First-principles data

Within r2SCAN+rVV10, ZnGaTiN3 (space group Cc) (partner: Ag(001)) is found to have a DFT (r2SCAN+rVV10) work of adhesion to the silver (001) surface of 1.55 J m⁻², a wetting ratio Wad/2γ with Ag(001) (r²SCAN+rVV10) of 0.61 and an Ag(001) interface energy σ_int from r2SCAN+rVV10 of 1.60 J m⁻².

Within r2SCAN+rVV10, copper magnesium sulfide (Cu2Mg7S8) (space group No. 164) (partner: Ag(001)) is found to have a DFT (r2SCAN+rVV10) work of adhesion to the silver (001) surface of 1.52 J m⁻².

Within r2SCAN+rVV10, lead hafnium oxide (PbHfO4) (space group No. 13) (partner: Ag(001), face: (1 0 -1)) is found to have a DFT (r2SCAN+rVV10) work of adhesion to the silver (001) surface of 1.81 J m⁻², a wetting ratio Wad/2γ with Ag(001) (r²SCAN+rVV10) of 0.71 and an Ag(001) interface energy σ_int from r2SCAN+rVV10 of 1.00 J m⁻².